Simulation summary

We ran r2SCAN-D4/SMD//B3LYP-D4 on aq. HO₂⁻ oxidation of SiH(SiH₃)₂-SiH₃ (Si-Si bond, Si cluster model) (1 extra explicit H2O, etchant concentration 1 mol/L, multi-step oxidative route) (remark: this method missed its lab check; with so few waters the barrier may be far off) and found that its activation free energy at 25 °C (largest rise from the reactants or any earlier minimum) is 27.9 kJ/mol and its decadic logarithm of the Eyring–Polanyi rate per bond in s⁻¹ at 25 °C with etchant at 1 mol dm⁻³ is 7.9.
When an ordered alloy formed by replacing 1 out of every 16 W atoms with Pd in W (wolfram) (Im-3m, no. 229) (charge-neutral W₁₅Pd cell with Pm-3m symmetry, uniaxial tensile loading along [100], all other stress components relaxed to zero) is calculated with r²SCAN, the stored elastic energy at 15% elongation is 239.9 meV atom⁻¹ and the stored elastic energy at 17.5% elongation is 293.9 meV atom⁻¹.
We ran RPBE//rev-vdW-DF2 on the reaction MoO2(acac)2(g) + 3 Si2H6(g) → Mo(s) + 2 CH2CCHCCH(g) + 6 SiO(g) + 12 H2(g) (acac: acetylacetonate) (remark: this method missed its lab check, putting depositions too far uphill) and found that its reaction energy without zero-point or thermal corrections is 14.81 eV, its ΔG_rxn (200 °C, each gas at 1 bar) is 2.92 eV, its ΔG_rxn (300 °C, each gas at 1 bar) is 0.76 eV and its ΔG_rxn (400 °C, each gas at 1 bar) is -1.40 eV.
When C on O's site next to Ti on Hf's site in HfO2 (Pca21) (charge -1, spin 1/2, on the O site with 3 Hf at a mean 2.10 Å, about C1 symmetry, nucleus: O with 3 Hf at 2.04 to 2.14 Å, 2.73 Å from the atom with the most spin) is calculated with DD-PBE0 on HSE06 geometries (remark: this charge is never the stable one; the electron may be partly the host's own), the isotropic ¹⁷O hyperfine constant A_iso is -16.8 MHz, the uniaxial hyperfine constant b of the oxygen-17 nucleus (A∥ = a + 2b) is -6.10 MHz, the ¹⁷O NQCC is 1.72 MHz and the atomic spin population (Voronoi partitioning) is 0.040 electrons.